First-principles data

Task: estimate the G0W0 from HSE06 result for MgZn4VO6 in C2/m (start: HSE06).
Answer: band gap by G0W0 from HSE06 1.75 eV, least direct gap within one spin by G0W0 from HSE06 1.78 eV, splitting of the conduction edge between the spins by G0W0 from HSE06 0.00 eV and splitting of the valence edge between the spins by G0W0 from HSE06 0.00 eV

Q: What does G0W0 from HSE06 give for CuAlCrO4 in C2/c (start: HSE06)?
A: The band gap by G0W0 from HSE06 is 3.50 eV, the least direct gap within one spin by G0W0 from HSE06 is 3.51 eV, the splitting of the conduction edge between the spins by G0W0 from HSE06 is 2.21 eV and the splitting of the valence edge between the spins by G0W0 from HSE06 is 0.79 eV.

Task: estimate the G0W0 from HSE06 result for PbNiO3 in R-3 (start: HSE06).
Answer: band gap by G0W0 from HSE06 1.61 eV, least direct gap within one spin by G0W0 from HSE06 1.61 eV, splitting of the conduction edge between the spins by G0W0 from HSE06 0.00 eV and splitting of the valence edge between the spins by G0W0 from HSE06 0.00 eV

Task: estimate the G0W0 from HSE06 result for Li4NbO5 in P-1 (start: HSE06).
Answer: band gap by G0W0 from HSE06 3.24 eV, least direct gap within one spin by G0W0 from HSE06 3.29 eV, splitting of the conduction edge between the spins by G0W0 from HSE06 3.80 eV and splitting of the valence edge between the spins by G0W0 from HSE06 0.22 eV

Q: What does G0W0 from HSE06 give for CuCdO2 in C2/m (start: HSE06)?
A: The band gap by G0W0 from HSE06 is 2.31 eV, the least direct gap within one spin by G0W0 from HSE06 is 2.36 eV, the splitting of the conduction edge between the spins by G0W0 from HSE06 is 0.00 eV and the splitting of the valence edge between the spins by G0W0 from HSE06 is 0.00 eV.

Q: What does G0W0 from HSE06 give for Cu2Zn2MnSnO6 in Pm (start: HSE06)?
A: The band gap by G0W0 from HSE06 is 2.37 eV, the least direct gap within one spin by G0W0 from HSE06 is 2.47 eV, the splitting of the conduction edge between the spins by G0W0 from HSE06 is 0.00 eV and the splitting of the valence edge between the spins by G0W0 from HSE06 is 0.00 eV.

Q: What does G0W0 from HSE06 give for CuMn(CO3)2 in P-1 (start: HSE06)?
A: The band gap by G0W0 from HSE06 is 4.34 eV, the least direct gap within one spin by G0W0 from HSE06 is 4.39 eV, the splitting of the conduction edge between the spins by G0W0 from HSE06 is 2.56 eV and the splitting of the valence edge between the spins by G0W0 from HSE06 is 1.07 eV.